Computed values

aqueous etch step in which H2O, aided by the F⁻ ion, breaks the Si-O bond of the SiO₂ model cluster SiF₃-OSi(OH)₃, 3 further explicit waters, etchant at 1 mol/L, associative path
functional: r2SCAN-D4/SMD//B3LYP-D4
remark: this method missed its lab check
complexation free energy at 25 °C (reactant complex minus separated reactants): -6.3 kJ/mol
ΔG for forming the first intermediate, an adduct, from the separate reactants at 25 °C: -35.2 kJ/mol
free energy of the second transition state (formation of the Si–O bond) relative to the isolated reactants at 25 °C: -0.1 kJ/mol
Gibbs free energy change from the separated reactants to the second intermediate, an adduct, at 25 °C: -13.3 kJ/mol
Gibbs free energy change at 25 °C from the isolated reactants to the third transition state (transfer of hydrogen): 0.2 kJ/mol
Gibbs free energy of the third intermediate (adduct) relative to the separated reactants at 25 °C: 3.3 kJ/mol

the aqueous cleavage of the Si-Si bond of SiH(OSiH3)2-SiH3 (a cluster model of silicon's native oxide) by acid hydrolysis with H3O⁺, 3 further explicit waters, etchant at 1 mol/L, direct path with no adduct
functional: LC-ωPBE-D3(BJ)/SMD//B3LYP-D4
remark: this method missed its lab check; probably too high, as the hydronium must stay beside the bond
complexation free energy at 25 °C (reactant complex minus separated reactants): 42.9 kJ/mol
transition-state free energy relative to infinitely separated reactants at 25 °C (Si–O bond forms as Si–Si bond breaks, with 2 H transfers): 168.9 kJ/mol
product-complex free energy at 25 °C, referenced to the free reactants: -64.3 kJ/mol

Si-C bond rupture in the SiF₃-CH₂OH model cluster by OH⁻(aq), representing a pristine or plasma-processed low-k film, 3 further explicit waters, etchant at 1 mol/L, associative path
functional: ωB97M-V/C-PCM//B3LYP-D4
remark: this method missed its lab check
complexation free energy at 25 °C (reactant complex minus separated reactants): 5.6 kJ/mol
G(TS1) − G(separated reactants) for Si–O bond formation with H transfer at 25 °C: 12.7 kJ/mol
Gibbs free energy of the intermediate (adduct) relative to the separated reactants at 25 °C: -79.9 kJ/mol
relative Gibbs free energy of transition state 2 vs. separated reactants, Si–O bond forming, Si–C bond breaking and H transfer, at 25 °C: 57.2 kJ/mol
product-complex free energy at 25 °C, referenced to the free reactants: -191.8 kJ/mol

B–O bond cleavage in B(OH)₂-OSi(OH)₃ (a borosilicate glass cluster model) by OH⁻ in aqueous solution, 6 further explicit waters, etchant at 1 mol/L, associative path
functional: ωB97M-V/C-PCM//B3LYP-D4
remark: this method missed its lab check
complexation free energy at 25 °C (reactant complex minus separated reactants): -33.3 kJ/mol
G_rel of the 1st TS (forming B–O bond, 25 °C, zero at separated reactants): 2.6 kJ/mol
ΔG for forming the first intermediate, an adduct, from the separate reactants at 25 °C: 3.3 kJ/mol
free energy at 25 °C of the second activated complex (2 hydrogen transfers) relative to the sum of the individual reactant free energies: 9.3 kJ/mol
Gibbs free energy change from the separated reactants to the second intermediate, an adduct, at 25 °C: -38.8 kJ/mol
ΔG‡ for B-O bond cleavage via TS3 measured from the separated reactants at 25 °C: 4.3 kJ/mol